Neutral Se on the S site (Se_S) (site 8 of 8) in Hf5S8Se2 (space group P3m1, no. 156) (supercell of 45 atoms) was studied in r2SCAN+D3(BJ), where its average outward relaxation of the first-neighbor shell around the defect equals 0.041 angstrom and its displacement d_max of the most displaced host atom equals 0.048 angstrom. Neutral Ge on the Pt site (Ge_Pt) in Pt3Pd3GeSi2 (space group P3, no. 143) (supercell of 27 atoms) was studied in r2SCAN, where its average outward relaxation of the first-neighbor shell around the defect equals 0.164 angstrom and its displacement d_max of the most displaced host atom equals 0.261 angstrom. Neutral P on the S site (P_S) (next to 2 Cu and 2 Pt) in PtCuPS2 (space group Cmc21, no. 36) (supercell of 30 atoms) was studied in r2SCAN, where its average outward relaxation of the first-neighbor shell around the defect equals -0.043 angstrom and its displacement d_max of the most displaced host atom equals 0.099 angstrom. Within rVV10, a neutral Se vacancy (site 4 of 5) in In6Ga2Te3Se5 (space group P3m1) (48-atom cell) is found to have an average outward relaxation of the first-neighbor shell around the defect of -0.348 angstrom and a displacement d_max of the most displaced host atom of 0.349 angstrom. A neutral In vacancy in Zr6MnIn2 (space group P-62m) (27-atom cell) was studied in r2SCAN, where its average outward relaxation of the first-neighbor shell around the defect equals -0.057 angstrom and its displacement d_max of the most displaced host atom equals 0.202 angstrom. Within r2SCAN, a neutral vacancy on the Ge sublattice (V_Ge) (site 2 of 4) in Sn3Ge2 (space group C2, no. 5) (supercell of 30 atoms) is found to have an average outward relaxation of the first-neighbor shell around the defect of -0.401 angstrom and a displacement d_max of the most displaced host atom of 0.541 angstrom. A neutral Si-on-Mn antisite in LaMnFeSi2 (space group I-4m2) (25-atom cell) was studied in r2SCAN, where its average outward relaxation of the first-neighbor shell around the defect equals 0.030 angstrom and its displacement d_max of the most displaced host atom equals 0.031 angstrom. A neutral vacancy on the Sr sublattice (V_Sr) in Sr2Au4ZnSi3 (space group P-4m2, no. 115) (supercell of 30 atoms) was studied in r2SCAN, where its average outward relaxation of the first-neighbor shell around the defect equals -0.040 angstrom and its displacement d_max of the most displaced host atom equals 0.170 angstrom. Within r2SCAN, a neutral vacancy on the O sublattice (V_O) (next to 2 Al, 1 Ga and 1 Mg) in MgZnGa2Al2O8 (space group Imm2, no. 44) (supercell of 28 atoms) is found to have an average outward relaxation of the first-neighbor shell around the defect of -0.053 angstrom and a displacement d_max of the most displaced host atom of 0.456 angstrom. A neutral vacancy on the Mn sublattice (V_Mn) in YbMnSb2 (space group P4/nmm, no. 129) (supercell of 32 atoms) was studied in PBEsol, where its average outward relaxation of the first-neighbor shell around the defect equals -0.035 angstrom and its displacement d_max of the most displaced host atom equals 0.224 angstrom. A neutral Sn-on-Ge antisite (site 1 of 12) in SnGe12Si (space group R3m) (42-atom cell) was studied in r2SCAN, where its average outward relaxation of the first-neighbor shell around the defect equals 0.138 angstrom and its displacement d_max of the most displaced host atom equals 0.150 angstrom. A neutral vacancy on the Cu sublattice (V_Cu) in La4Cu4O4SSe3 (space group P4mm, no. 99) (supercell of 32 atoms) was studied in r2SCAN, where its average outward relaxation of the first-neighbor shell around the defect equals -0.043 angstrom and its displacement d_max of the most displaced host atom equals 0.097 angstrom. Within r2SCAN, a neutral Fe-on-Cr antisite in KFeCr2O8 (space group C2/m) (36-atom cell) (remark: not the ground state) is found to have an average outward relaxation of the first-neighbor shell around the defect of 0.003 angstrom and a displacement d_max of the most displaced host atom of 0.028 angstrom. Within r2SCAN, neutral Ir on the Mn site (Ir_Mn) in NbMnRuIr (space group F-43m, no. 216) (supercell of 32 atoms) is found to have an average outward relaxation of the first-neighbor shell around the defect of 0.060 angstrom and a displacement d_max of the most displaced host atom of 0.242 angstrom. Within r2SCAN, a neutral vacancy on the Sn sublattice (V_Sn) (site 3 of 3) in Sn3Ge7 (space group Imm2, no. 44) (supercell of 30 atoms) is found to have an average outward relaxation of the first-neighbor shell around the defect of -0.368 angstrom and a displacement d_max of the most displaced host atom of 0.400 angstrom. A neutral vacancy on the Pt sublattice (V_Pt) (4-fold site) in CaPt2AlSi (space group P4/nmm, no. 129) (supercell of 30 atoms) was studied in r2SCAN, where its average outward relaxation of the first-neighbor shell around the defect equals -0.060 angstrom and its displacement d_max of the most displaced host atom equals 0.091 angstrom. A neutral vacancy on the Ti sublattice (V_Ti) (site 3 of 3) in ZrTi3C2S2 (space group P3m1, no. 156) (supercell of 32 atoms) was studied in r2SCAN, where its average outward relaxation of the first-neighbor shell around the defect equals 0.121 angstrom and its displacement d_max of the most displaced host atom equals 0.121 angstrom. Within r2SCAN+D3(BJ), a neutral monovacancy (V_P) (site 3 of 4) in phosphorus (space group Amm2, no. 38) (supercell of 24 atoms) is found to have an average outward relaxation of the first-neighbor shell around the defect of -0.274 angstrom and a displacement d_max of the most displaced host atom of 0.852 angstrom. Within r2SCAN, a neutral Ta vacancy (next to 4 Ta and 4 W) in Ta3W (space group P4/mmm) (32-atom cell) is found to have an average outward relaxation of the first-neighbor shell around the defect of -0.128 angstrom and a displacement d_max of the most displaced host atom of 0.202 angstrom. A neutral vacancy on the Sc sublattice (V_Sc) (next to 4 Co, 6 Sc and 4 Zn) in Sc3CoZn2 (space group P4/mmm, no. 123) (supercell of 24 atoms) was studied in r2SCAN, where its average outward relaxation of the first-neighbor shell around the defect equals -0.095 angstrom and its displacement d_max of the most displaced host atom equals 0.610 angstrom. A neutral Te vacancy in BeZnSeTe (space group Pmm2) (32-atom cell) was studied in HSE06, where its average outward relaxation of the first-neighbor shell around the defect equals -0.110 angstrom and its displacement d_max of the most displaced host atom equals 0.751 angstrom. Neutral Ta on the Mo site (Ta_Mo) (site 5 of 5) in TaWMo5 (space group I4mm, no. 107) (supercell of 35 atoms) was studied in r2SCAN (remark: doubtful: the result may have an error that comes from the set-up or the analysis), where its average outward relaxation of the first-neighbor shell around the defect equals 0.012 angstrom. Within r2SCAN, neutral Pd on the Ir site (Pd_Ir) in IrPt4Pd3 (space group C2/m, no. 12) (supercell of 32 atoms) is found to have an average outward relaxation of the first-neighbor shell around the defect of 0.017 angstrom and a displacement d_max of the most displaced host atom of 0.029 angstrom. Within r2SCAN, a neutral vacancy on the La sublattice (V_La) in La3RhAg2In3 (space group P31m, no. 157) (supercell of 27 atoms) is found to have an average outward relaxation of the first-neighbor shell around the defect of -0.019 angstrom and a displacement d_max of the most displaced host atom of 0.130 angstrom. A neutral Sb vacancy in Cs2Li4AsSb (space group Pmm2) (32-atom cell) was studied in r2SCAN, where its average outward relaxation of the first-neighbor shell around the defect equals -0.011 angstrom and its displacement d_max of the most displaced host atom equals 0.220 angstrom. A neutral vacancy on the Co sublattice (V_Co) in Ru6CoAg (space group P4/mmm, no. 123) (supercell of 32 atoms) was studied in r2SCAN, where its average outward relaxation of the first-neighbor shell around the defect equals -0.027 angstrom and its displacement d_max of the most displaced host atom equals 0.052 angstrom. A neutral vacancy on the Ta sublattice (V_Ta) (site 1 of 2) in HfTa2TiO8 (space group Cm, no. 8) (supercell of 36 atoms) was studied in r2SCAN, where its average outward relaxation of the first-neighbor shell around the defect equals 0.217 angstrom and its displacement d_max of the most displaced host atom equals 0.576 angstrom. A neutral Pt-on-W antisite in W2Mo7Pt3 (space group Pm) (24-atom cell) was studied in PBEsol, where its average outward relaxation of the first-neighbor shell around the defect equals -0.005 angstrom and its displacement d_max of the most displaced host atom equals 0.051 angstrom. A neutral Ag vacancy in BaLaAgS3 (space group C2/m) (36-atom cell) was studied in r2SCAN, where its average outward relaxation of the first-neighbor shell around the defect equals 0.124 angstrom and its displacement d_max of the most displaced host atom equals 0.733 angstrom. A neutral Ta vacancy (3-fold site) in Hf2Ta2C3 (space group R3m) (28-atom cell) was studied in r2SCAN, where its average outward relaxation of the first-neighbor shell around the defect equals 0.031 angstrom and its displacement d_max of the most displaced host atom equals 0.113 angstrom. Within HSE06, neutral Se on the S site (Se_S) (next to 1 Hg and 3 Zn) in HgZnSSe (space group Pm, no. 6) (supercell of 32 atoms) is found to have an average outward relaxation of the first-neighbor shell around the defect of 0.086 angstrom and a displacement d_max of the most displaced host atom of 0.098 angstrom. A neutral vacancy on the P sublattice (V_P) in gallium(III) phosphide (space group R-3m, no. 166) (supercell of 28 atoms) was studied in r2SCAN, where its average outward relaxation of the first-neighbor shell around the defect equals -0.158 angstrom and its displacement d_max of the most displaced host atom equals 0.334 angstrom.